Compound	Case	Functional	Remark	Result
non-crystalline Ta–O (28.6 at.% Ta and 71.4 at.% O)	Se dopant on an O site (Se_O), site average, E_F = 0 at the valence band edge, reference phases: Se (trigonal), O2 molecule	r2SCAN meta-GGA	the same calculation in HSE06 failed its lab check; a learned potential made the glass	E_f (q = +2) 0.60 eV; E_f (q = +1) 2.90 eV; E_f (q = 0) 4.46 eV; E_f (q = -1) 8.16 eV
non-crystalline Ti0.79Ta0.21O2.1	-	r2SCAN meta-GGA	a learned potential made the glass	static k value 29.989
non-crystalline Hf0.57Al0.31Zr0.12O1.845	-	r²SCAN+rVV10	a learned potential made the glass	density 7.548 g/cm3; E-modulus 152.738 GPa; average coordination number of the cations 5.948; average bond distance 2.041 angstrom; formation energy per atom -3.578 eV atom⁻¹
non-crystalline Al0.48Y0.37Hf0.15O1.575	-	r²SCAN with HSE06's shift	a learned potential made the glass	calculated Tauc-plot optical bandgap 5.816 eV; index of refraction at 633 nm 1.873